First-principles data

| Compound | Space group | Case | Theory | Remark | Result |
|---|---|---|---|---|---|
| wurtzite GaN | P6₃mc | mercury at the gallium position, in its lowest form at each charge | HSE06 | not checked against measurements | Ω_rel for q = +1 with EF at the valence-band maximum 10.6 Å³; relaxation volume ΔV_rel of the +1 charge state, Fermi energy at the conduction band edge 16.7 Å³; gradient of formation energy against tensile biaxial strain, (001) plane, charge +1, p-type limit (EF at VBM) -252 meV/%; dE_f/dε for uniaxial stress ∥ [100] (ε > 0 in tension, q = +1, EF = E_VBM, min. over orientations) -133 meV/%; max ∂E_form/∂ε for [100] uniaxial stress, tension positive, maximum taken over orientations, charge state q = +1, εF = VBM -62 meV/% |
| diamond cubic Si | Fd-3m | Sn on Si's site next to a vacancy of Si, in the lowest form on its migration path | PBEsol | the same calculation in r2SCAN missed its lab check | Ω_rel for q = -1 with EF at the valence-band maximum -12.9 Å³; relaxation volume ΔV_rel of the -1 charge state, Fermi energy at the conduction band edge -9.9 Å³ |